Calculated properties

- bimolecular gas-phase exchange Ir(CH2CHCH2)(CO)3 + AlCl3 → IrCl(CO)3 + Al(CH2CHCH2)Cl2: CCSD(T)//ωB97X-D3(BJ) (remark: not checked against measurements) ΔH<sub>r</sub>(T = 298 K) 91.5 kJ mol⁻¹
- the gas-phase dissociation HiPr-fmd → iPr-fmd + H, parent molecule: N,N'-diisopropylformamidine: ωB97M-V//ωB97X-D3(BJ) (remark: not checked against measurements) BDE at 0 K 4.08 eV
- β-Ga2O3 (C2/m), Cu on Ga's site, charge 0, spin 1, on the Ga site with 6 O at a mean 2.00 Å, about Cs symmetry, nucleus: O with 3 Ga at 1.87 to 2.07 Å and 1 Cu at 2.05 Å, 2.05 Å from the atom with the most spin, mean of 2 alike: HSE06 ¹⁷O principal hyperfine coupling constant (smallest in magnitude) -13.2 MHz, principal component of A(¹⁷O) with the second-largest magnitude -13.2 MHz, ¹⁷O HFC principal value A<sub>ii</sub> (greatest in magnitude) -46.3 MHz, A<sub>iso</sub>^core(¹⁷O) 8.74 MHz
- clean monoclinic HfO<sub>2</sub>(-111) surface, Cl atom (bonded to Zr, and to 2 Hf of the surface) of intact adsorbed ZrCl4, coverage 0.76 per nm²: r2SCAN ΔSCF on r2SCAN+rVV10 geometries (remark: its lab check passed, but had no case like this; partly dissociated, with a bond stretched by over 18%) Cl 2p3/2 core-level binding energy (CLBE, from the surface's pre-adsorption vacuum level, aligned to one measured peak) 203.76 eV
- InGaZnO<sub>4</sub> in a low-density amorphous state at 5.53 g/cm³, Zn atom (bonded to 4 O; 3.19 Å from the defect) at an O vacancy holding one H (charge +1; as H on metal; the missing O was bonded to 1 In, 1 Ga and 1 Zn; nearest metals Zn at 1.9 Å, In at 2.1 Å, Ga at 2.7 Å, Zn at 3.4 Å and Zn at 3.4 Å): HSE06 on r2SCAN geometries (remark: such values missed their lab check; a learned potential made the glass; includes a lasting rearrangement of the glass; the sign means little, as η is near 1) C_Q (e²qQ/h) of ⁶⁷Zn -28.9 MHz
- Al-doped polar orthorhombic ZrO<sub>2</sub> (Pca2₁) with Al on 6.25% of cation sites and charge-compensating vacancies on 1.56% of O sites, (111) film at -1% biaxial strain, one quasi-random Zr30Al2O63 cell, single domain, axis 1 the long one and 3 along the polarization as counted from fluorite: r2SCAN+rVV10 (remark: not checked against measurements; the polar phase is strongly distorted; functionals disagree widely) e<sub>33</sub> -2.24 C m⁻²
- decomposition of surface-bound CHNH<sub>2</sub> to surface-bound NH<sub>2</sub> and CH on aluminum-terminated Al<sub>3</sub>Ta(110): harmonic transition-state theory on rev-vdW-DF2 (remark: this method missed its lab check on barriers) log10 of the forward rate coefficient in s⁻¹ at 200 °C 7.2, log10 of the forward rate coefficient in s⁻¹ at 300 °C 8.4, log10 of the forward rate coefficient in s⁻¹ at 400 °C 9.2, log10 k<sub>b</sub> (s⁻¹ per site, unit coverages) at 300 °C -2.0
- pair of neutral Ni and Sn atoms in vacuum, lowest electronic state found, classical scattering by the repulsive part of the potential, by centre-of-mass energy: scalar-relativistic LDA (remark: not checked against measurements) cross section for momentum transfer at an energy of 100 eV 4.27 Å², cross section for momentum transfer at an energy of 300 eV 2.75 Å², cross section for momentum transfer at an energy of 1000 eV 1.49 Å², cross section for momentum transfer at an energy of 3000 eV 0.796 Å²
- trivalent silicon defect bonded to three carbon atoms near the interface of SiO<sub>2</sub> on the polar faces of 4H-SiC, 0.8 Å into the 4H-SiC from interface 1, the Si face, (0001), of 4H-SiC against SiO2, total charge 0, reaction: Si-H → H in one of that atom's back bonds: HISS (remark: one path at one site in one model; the same calculation in HSE06 missed its lab check) forward barrier height 3.60 eV, E<sub>a</sub>,rev 0.30 eV, energy of the final state relative to the initial state 3.30 eV
- an N dangling bond (backed by two Ga and one Al) near the interface of Al2O3 on Al0.25Ga0.75N(0001), 1.1 Å into the Al0.25Ga0.75N from interface 2, the N face, (000-1), of Al0.25Ga0.75N against Al2O3, total charge 0, reaction: N• + H2 → N-H + H: r2SCAN (remark: one path at one site in one model; the start was held apart, and is no minimum; not checked against measurements) energy of the final state relative to the initial state -0.53 eV
- reaction CH* → C* + H* on Si-terminated MnP-type RhSi(011) (axes b < a < c): rev-vdW-DF2 (remark: this method missed its lab check) forward activation barrier from the adsorbed reactant 1.45 eV
- Cu2O(100) with 5.6 bridging OH per nm² (a model of copper's native oxide) versus methylated amorphous SiO2 (a model of SiOCH), with 2.8 Si-CH3 and 1.4 OH per nm², initial uptake of bis(ethylcyclopentadienyl)ruthenium after the inhibitor acetic acid (100 Pa; a full layer wherever it stays), precursor at 10 Pa: transition-state theory on HSE06-D3(BJ)//r2SCAN+rVV10 (no better than guessing on published processes) (remark: r2SCAN+rVV10 missed its lab check on sticking probabilities; first steps on ideal surfaces, not a film's selectivity; one patch of a glass that a learned potential made; the limits are for a further step that takes 1 s or no time; the slab may have a lower form; this approach missed its lab check on selectivity; uptake on oxidised Cu is rough) lower end of the estimated range of log10 of the oxidised Cu versus SiOCH uptake-rate ratio at 150 °C -19.4, lower end of the estimated range of log10 of the oxidised Cu versus SiOCH uptake-rate ratio at 250 °C -19.1, lower end of the estimated range of log10 of the oxidised Cu versus SiOCH uptake-rate ratio at 350 °C -18.7, upper estimate of the log10 relative uptake rate, surface-oxidized Cu versus SiOCH, at 150 °C -12.1, upper estimate of the log10 relative uptake rate, surface-oxidized Cu versus SiOCH, at 250 °C -10.7, upper estimate of the log10 relative uptake rate, surface-oxidized Cu versus SiOCH, at 350 °C -9.4
- β-Si3N4(0001) with 6.0 NH2 and 6.0 NH per nm², reaction N-BCl2* + NH3 → N-BCl(NH2)* + HCl (co-reactant's ligand exchange; following N-H* + BCl3 → N-BCl2* + HCl; the grafted B is bonded to one NH of the surface), 1.50 nm² cell: RPBE//r2SCAN+rVV10 (remark: r2SCAN+rVV10 missed its lab check on barriers) activation barrier relative to the adsorbed state 0.34 eV, ΔE‡ measured from the infinitely separated reactants 0.04 eV, activation energy of the reverse reaction starting from the adsorbed products 0.61 eV, effective energy barrier including the desorption step (largest climb from any state to any later state) 0.54 eV
- reaction 2 MoOF4(g) + 6 HI(g) → Mo(s) + MoO2F2(g) + 3 I2(g) + 6 HF(g): rev-vdW-DF2 (remark: this method missed its lab check, putting depositions too far uphill) electronic reaction energy ΔE<sub>r</sub> 2.13 eV, Δ<sub>r</sub>G at 200 °C, p<sub>i</sub> = 1 bar for every gas 1.33 eV, Δ<sub>r</sub>G at 300 °C, p<sub>i</sub> = 1 bar for every gas 1.07 eV, Δ<sub>r</sub>G at 400 °C, p<sub>i</sub> = 1 bar for every gas 0.81 eV
- an isolated pair of neutral Mg and Hf atoms, lowest electronic state found, spin-unrestricted: scalar-relativistic r2SCAN twice the total spin projection (2S_z) at 0.25 Å 2, twice the total spin projection (2S_z) at 0.3 Å 2, twice the total spin projection (2S_z) at 0.35 Å 2, twice the total spin projection (2S_z) at 0.4 Å 2, twice the total spin projection (2S_z) at 0.45 Å 2, twice the total spin projection (2S_z) at 0.5 Å 2
- the aqueous oxidation of the Si-Si bond of Si(OH)2F-SiH3 (a cluster model of silicon) by H2O2, 3 further explicit waters, etchant at 1 mol/L, multistep oxidation: PBE0-D3(BJ)/SMD//B3LYP-D4 (remark: this method missed its lab check) activation free energy at 25 °C (largest rise from the reactants or any earlier minimum) 66.4 kJ mol⁻¹, log10 of the Eyring rate constant per bond (s⁻¹) at 25 °C and 1 M etchant 1.2